First-principles data

DFT-r2SCAN gives Mg/Nb co-substituted Pca2₁ ZrO2 (Mg on 6.25% of cation sites, Nb on 12.5% of cation sites) (at zero stress, single quasirandom Zr26Nb4Mg2O64 supercell without domain walls, tensor axes: 1 long axis, 3 along P (P = 0 in fluorite)) (remark: not checked against measurements) a C11 of 291 GPa, a C22 of 364 GPa, a C33 of 364 GPa, a C23 of 116 GPa, a C13 of 76 GPa and a C12 of 107 GPa. DFT-r2SCAN gives Ba/Nb co-substituted Pca2₁ ZrO2 (Ba on 6.25% of cation sites, Nb on 12.5% of cation sites) (at zero stress, single quasirandom Zr26Nb4Ba2O64 supercell without domain walls, tensor axes: 1 long axis, 3 along P (P = 0 in fluorite)) (remark: not checked against measurements) a C11 of 252 GPa, a C22 of 314 GPa, a C33 of 305 GPa, a C23 of 100 GPa, a C13 of 67 GPa and a C12 of 91 GPa.